According to r2SCAN+rVV10, a neutral Sn vacancy (next to 4 C) in C4 Ge2 Si3 Sn3 (Cm, monoclinic) (36-atom simulation cell, with respect to the elemental phases) (remark: doubtful: it includes the strain energy of another functional's geometry) has an E_f of 2.73 eV.

According to DFT (r2SCAN), the (10-10) face of Ga3 Ge2 La3 Pd1 (P-62m, hexagonal) (slab thickness = 18.8 Å) has a DOS within ~0.2 eV of EF of 0.457 states/eV per atom.

At the r2SCAN+SOC level, the (100) face of La5 Mg6 Sr1 (Immm, orthorhombic) (slab thickness = 8.3 Å) shows a work function φ of 3.14 eV.

At the SCAN+rVV10 level, the (110) face of O4 Si1 Sr2 (P2_1/m, monoclinic) (slab thickness = 7.7 Å) shows an ionization potential of 3.93 eV.